Calculated properties

| crystal | case | theory | distance from the B solute to the nearest Ni atom [Å] | distance from the B solute to the nearest Si atom [Å] | Bader charge of solute B [e] | Voronoi volume of the B solute [Å³] |
|---|---|---|---|---|---|---|
| B replacing Si at the (110) twin boundary in NiSi with the MnP structure | most stable site, one solute atom per 0.68 nm² | r2SCAN meta-GGA | 2.17 | 2.35 | -0.27 | 10.6 |